DFT results

With Stillinger-Weber (force field), we obtain for ordered Cd$_{0.875}$Hg$_{0.125}$S (space group Cm, monoclinic) (+1% (010) biaxial strain) an elastic strain energy of 1.974 meV per atom and a mean in-plane stress σ$_{∥}$ (positive = tensile) of 1.270 GPa.
Calculations on In$_{6}$HgAg (space group P-6m2, hexagonal) (ε$_{biax}$ = -1.5% in the (0001) plane, all other strains zero) with PET-MAD-S 1.6 (machine-learned potential) (remark: doubtful: it relaxed to a cell whose proportions differ from the given one's by over 8%) yield an elastic strain energy of 3.509 meV per atom and a mean in-plane stress σ$_{∥}$ (positive = tensile) of -1.641 GPa.
Calculations on MgKSb (space group P4/nmm, tetragonal) (-2% (001) biaxial strain) with PBE yield an elastic strain energy of 4.350 meV per atom and a mean in-plane stress σ$_{∥}$ (positive = tensile) of -1.095 GPa.
With PBE, we obtain for Sn$_{4}$Pd (space group Ccce, orthorhombic) (-1.5% (100) biaxial strain) an elastic strain energy of 3.492 meV per atom and a mean in-plane stress σ$_{∥}$ (positive = tensile) of -1.519 GPa.
Calculations on ordered Cs$_{0.5}$Rb$_{0.5}$CdF$_{3}$ (space group Fm-3m, cubic) (+2% [111] uniaxial strain) with PW91 yield an elastic strain energy of 1.060 meV per atom and a σ (uniaxial, tension positive) of 1.014 GPa.
Calculations on Ni8GeSi7 (space group Pm) (+2% biaxial strain in the (100) plane, other dimensions held) with GFN1-xTB (tight binding) (remark: doubtful: it relaxed to a cell whose proportions differ from the given one's by over 8%) yield an elastic strain energy of 7.226 meV per atom and a mean in-plane stress σ$_{∥}$ (positive = tensile) of 3.738 GPa.
Calculations on NbZrBa$_{2}$O$_{6}$ (space group P4/mmm, tetragonal) (-0.8% (100) biaxial strain) with PET-OMAD-S (machine-learned potential) yield an elastic strain energy of 2.135 meV per atom and a mean in-plane stress σ$_{∥}$ (positive = tensile) of -3.056 GPa.
Calculations on CrNb$_{3}$Hf$_{3}$N$_{7}$ (space group Cm, monoclinic) (-1.5% (010) biaxial strain) with SevenNet-0 (machine-learned potential) yield an elastic strain energy of 5.717 meV per atom and a mean in-plane stress σ$_{∥}$ (positive = tensile) of -5.369 GPa.
With PBE, we obtain for SnIn$_{3}$ (space group Cmmm, orthorhombic) (-0.75% (010) biaxial strain) (remark: doubtful) an elastic strain energy of 0.776 meV per atom.
Calculations on Mo$_{3}$NaSe$_{3}$ (space group P6$_{3}$/m, hexagonal) (-1% (11-20) biaxial strain) with SevenNet-0 (machine-learned potential) yield an elastic strain energy of 1.357 meV per atom and a mean in-plane stress σ$_{∥}$ (positive = tensile) of -1.012 GPa.
With MACE-MPA-0 (machine-learned potential), we obtain for NiCo$_{2}$Fe$_{3}$ (space group Cmmm, orthorhombic) (ε$_{biax}$ = +1.5% in the (010) plane, all other strains zero) an elastic strain energy of 7.286 meV per atom and a mean in-plane stress σ$_{∥}$ (positive = tensile) of 6.454 GPa.
Calculations on ordered ZnSe$_{0.5}$S$_{0.5}$ (space group P3m1, trigonal) (+2% strain along [11-20], no Poisson relaxation) with PBEsol yield an elastic strain energy of 2.868 meV per atom and a σ (uniaxial, tension positive) of 2.180 GPa.
With LDA, we obtain for BAs (space group P6$_{3}$/mmc, hexagonal) (+4.5% strain along [11-20], no Poisson relaxation) an elastic strain energy of 36.85 meV per atom and a σ (uniaxial, tension positive) of 14.20 GPa.
With HSE06, we obtain for rutile TiO2 (space group P42/mnm) (+0.75% uniaxial strain along [001]) (remark: doubtful: it includes the strain energy of another functional's geometry) an elastic strain energy of 0.279 meV per atom.
With CHGNet 0.3.0 (machine-learned potential), we obtain for LaPbBaPO$_{6}$ (space group F-43m, cubic) (+2% (001) biaxial strain) an elastic strain energy of 7.564 meV per atom and a mean in-plane stress σ$_{∥}$ (positive = tensile) of 4.154 GPa.
Calculations on ordered Zr$_{0.25}$Ti$_{0.75}$Si (space group Pm, monoclinic) (-2.4% (100) biaxial strain) with PET-MAD-S 1.6 (machine-learned potential) yield an elastic strain energy of 17.40 meV per atom and a mean in-plane stress σ$_{∥}$ (positive = tensile) of -7.779 GPa.